[r²SCAN+U] monoclinic potassium thallium uranium chloride (K2TlUCl6) (space group C2/m, #12): hole mass along the b-axis = 27 m_0, hole effective mass at 2° from the c axis = 31 m_0
[DFT (r2SCAN)] trigonal potassium scandium tantalum oxide (K3ScTa2O8) (space group P-3m1, #164): calculated minimum direct band gap with spin-orbit coupling = 4.67 eV
[r²SCAN+U] DyCu3Mn4O12 (space group Im-3): Dy 5d contribution to N(EF) in states per eV per Dy atom = 0.005, Cu 3d contribution to N(EF) in states per eV per Cu atom = 0.050, Mn 3d contribution to N(EF) in states per eV per Mn atom = 0.39, O 2p contribution to N(EF) in states per eV per O atom = 0.075
[r²SCAN+U shifted to the HSE06 gap] monoclinic lanthanum cobalt hafnium oxide (La2CoHfO6) (space group P21/c, #14): principal refractive index at 589 nm (axis nearly normal to the ab plane) = 2.09, index of refraction along b at a wavelength of 589 nm = 2.12, refractive index at 589 nm for light polarized at 7° to a = 2.13
[DFT (r2SCAN)] monoclinic AuIn8Sn2 intermetallic (space group C2/m, #12): cell volume per atom = 26 A^3/atom
[DFT (r2SCAN)] rhombohedral Ba2Pd6AuBi intermetallic (space group R-3, #148): 11 component of the elastic stiffness tensor in Voigt notation = 126 GPa, 12 component of the elastic stiffness tensor in Voigt notation = 65.1 GPa, 13 component of the elastic stiffness tensor in Voigt notation = 63.1 GPa, 33 component of the elastic stiffness tensor in Voigt notation = 115 GPa, 44 component of the elastic stiffness tensor in Voigt notation = 9.7 GPa, 14 component of the elastic stiffness tensor in Voigt notation = -4.4 GPa
[DFT (r2SCAN)] tetragonal manganese gallium germanide (Mn2GaGe) (space group I4mm, #107): plasma frequency ωp = 3.53 eV, square root of the mean-square Fermi velocity = 4.99 ×10⁵ m/s, ρλ = 22.1 ×10⁻¹⁶ Ω m², minimum plasma frequency = 1.15 eV, largest principal value of ωp = 4.25 eV, product of bulk resistivity and mean free path (ρ0λ) along the optimal axis = 15.5 ×10⁻¹⁶ Ω m²
[r²SCAN+rVV10] triclinic C8H6BrIN2O3 (space group P-1, #2): 45 component of the elastic stiffness tensor in Voigt notation = -3.1 GPa, 46 component of the elastic stiffness tensor in Voigt notation = 0.6 GPa, 56 component of the elastic stiffness tensor in Voigt notation = -1.5 GPa
[r²SCAN+U] orthorhombic rubidium potassium manganese oxide (RbKMnO4) (space group Pnma, #62): E_f = -1.7 eV per atom
[DFT (r2SCAN)] tetragonal Ni9Ge2Si (space group P4/mmm, #123): hyperbolic spectral bandwidth Δ(ħω) = 0.00 eV, mean imaginary part of the interband dielectric function from 800 to 2500 nm = 57
[DFT (r2SCAN)] Li4Pu3ZrS8 (space group R-3m): worst-axis ρ0λ = 228 ×10⁻¹⁶ Ω m², current spin polarisation P = 100 %
[DFT (r2SCAN)] cubic PdAgZnGa intermetallic (space group F-43m, #216): density of states at the Fermi level = 0.28 per eV per atom